Calculated properties

Crystal, Symmetry, Case, Method, Remark, Result
Pd2Ni2Zn3, R-3m, "(10-11) surface, 10.5 Å film", HSE06 hybrid DFT, -, density of states within about 0.2 eV of the Fermi level 0.268 states/eV per atom
tetragonal AuBaMg2Si, I4mm, "(100) slab, 4.5-Å-thick slab", HSE06 hybrid DFT, -, work function 2.5 eV
trigonal Pt5SSe5Te4, P3m1, "Bi on the Se site (site 2 of 5), on 1 of 15 sublattice sites", r²SCAN+rVV10, -, density of states within about 0.4 eV of the Fermi level 0.287 states/eV per atom
trigonal MgSSe2Zn2, P3m1, -, HSEsol, -, computed band gap 2.4 eV
orthorhombic CuPtSb, Cmce, "(010) slab, 12.0-Å-thick slab", r2SCAN meta-GGA, -, work function 4.8 eV
rhombohedral InScSe2, R3m, -, DFT (PBEsol), -, volume 24 Å³ per atom
monoclinic C5HfNb2Ta2, C2/m, "(010) slab, 9.0-Å-thick slab", r2SCAN meta-GGA, -, work function 3.5 eV
hexagonal Al3Nb2Pd, P63/mmc, "(10-10) slab, 4.5-Å-thick slab", vdW-DF-C09, -, density of states within about 0.2 eV of the Fermi level 0.976 states/eV per atom
hexagonal GeHf3Si2Zr3, P-62m, -, r2SCAN meta-GGA, -, volume 20 Å³ per atom
rhombohedral CaPS3, R-3, "nanosheet, 1 monolayer", HISS, -, computed smallest direct gap 4.487 eV; hole mass (harmonic mean over directions) 1.613 m_e
HfIrIn, P-62m, "(10-10) surface, 8.8 Å film", vdW-DF3-opt1, -, work function 4.4 eV
Ga4Al2PAs5, R3, "neutral Ga-on-P antisite, 48-atom cell, from the pure elements", DFT-LDA, doubtful: it includes the strain energy of another functional's geometry, defect formation energy 2.2 eV
tetragonal Al2CO (aluminum monoxycarbide), P-4m2, "neutral vacancy on the O sublattice, 32-atom supercell, referenced to the pure elements", MS1, -, defect formation energy 6.2 eV
rhombohedral CsAuF6 (cesium hexafluoroaurate), R-3m, "(11-20) slab, 12.1-Å-thick slab", TM, -, electron affinity 6.1 eV
Mg2Pd5Ag2Au3, C2/m, -, EAM (force field), -, shear modulus (Hill average) 30.05 GPa; Young's modulus (Hill average) 83.90 GPa; highest zone-centre vibration of the computed cell 323.0 cm⁻¹; energy of mixing from Mg2Pd5Au5 and Mg2Pd5Ag5 in the C2/m structure 16.93 meV/atom; Poisson's ratio (Hill average) 0.396; longitudinal speed of sound in a polycrystal 3.871 km/s
tetragonal Co5Mn, P4/mmm, "(101) slab, 4.7-Å-thick slab", DFT (PBEsol), -, work function 4.7 eV
monoclinic Al5Co6Ga3, Pm, -, HISS, -, density of states within about 0.4 eV of the Fermi level 0.432 states/eV per atom
tetragonal In6Pt, P4/mmm, "Co on the Pt site, on 1 of 4 sublattice sites", HSE06 hybrid DFT, -, substitution energy 2.5 eV
Sb3AsSe6, P21/m, -, rVV10, -, lowest optical phonon at the zone centre (negative if imaginary) 15.07 cm⁻¹
orthorhombic As4In7P3, Imm2, "neutral interstitial Cu, 28-atom supercell, referenced to the pure elements", DFT-LDA, doubtful: it includes the strain energy of another functional's geometry, defect formation energy 1.3 eV
trigonal Ga6NP5, P3m1, -, PBEsol+D3(BJ), -, computed gap between filled and empty levels 0.000 eV
Mg3AgIn12, P4/mmm, "neutral Ag-on-Mg antisite (site 2 of 2), 32-atom cell, from the pure elements", r2SCAN meta-GGA, -, defect formation energy 0.5 eV
Zr8Ga4CN3, P-3m1, "neutral Ga vacancy (site 2 of 2), 48-atom cell", r²SCAN+SOC, -, density of states within about 0.4 eV of the Fermi level 0.374 states/eV per atom
ScBiTe3, R3m, "sheet, 2 layers", rVV10, doubtful, ionization potential 6.0 eV
tetragonal Al4CoNiRu2, I4/mmm, "(100) slab, 10.4-Å-thick slab", DFT (PBEsol), -, computed band gap 0.0 eV
Ca2Al3Si4, P21, "neutral Al vacancy (7-fold site), 36-atom cell, from the pure elements", HSE06 hybrid DFT, doubtful: it includes the strain energy of another functional's geometry, defect formation energy -0.2 eV
WC-type SeZr, -, "(11-20) slab, 15.9-Å-thick slab", HSE06 hybrid DFT, doubtful: it includes the strain energy of another functional's geometry, surface energy 1.6 J/m²
W2RhAl5, P4/mmm, "neutral Al vacancy (next to 6 Al, 2 Rh and 4 W), 32-atom cell", HSE06 hybrid DFT, -, density of states within about 0.4 eV of the Fermi level 0.439 states/eV per atom
monoclinic NiSi2Sr, P21/m, -, DFT (PBEsol), -, density of states within about 0.4 eV of the Fermi level 0.451 states/eV per atom
monoclinic CdPbS2, C2/m, -, rev-vdW-DF2, -, computed band gap 0.7 eV
TiNi2, P63/mmc, -, HSE03, -, density of states within about 0.4 eV of the Fermi level 0.957 states/eV per atom
monoclinic N3TaV3, C2/m, -, PBEsol+DMFT, -, computed band gap 0.0 eV